Calculated properties

| formula | case | functional | remark | result |
|---|---|---|---|---|
| SiOCH, modeled as methylated amorphous SiO2 with 2.8 Si-CH3 and 1.4 OH per nm² | reaction O-[C3H9Si]* + TiBr4 → O-TiBr3* + [C3H9Si]Br at a full inhibitor layer of (dimethylamino)trimethylsilane (bound by SiMe3(NMe2) + H* → SiC3H9* + C2H7N; 0.7 per nm²), lateral cell area: 1.45 nm² | ωB97M-V//r2SCAN+rVV10 | not checked against measurements; one patch of a glass that a learned potential made; the slab may have a lower form | ETS relative to the separated reactants 1.23 eV; activation energy from the adsorbed state 1.80 eV; reaction energy with the products still adsorbed, referenced to the separated reactants -0.37 eV; reaction energy from the separated reactants to the separated products -0.06 eV |
| clean Ru(0001) | reaction C7H5O* + H2O → benzaldehyde + OH* at a full inhibitor layer of benzaldehyde (bound by benzaldehyde → C7H5O* + ½ H2; 2.5 per nm²), lateral cell area: 1.57 nm² | rev-vdW-DF2//r2SCAN+rVV10 | r2SCAN+rVV10 missed its lab check on layers' densities and losses | ETS relative to the separated reactants 0.66 eV; reaction energy with the products still adsorbed, referenced to the separated reactants -0.95 eV; reaction energy from the separated reactants to the separated products 2.39 eV; product desorption energy 3.33 eV |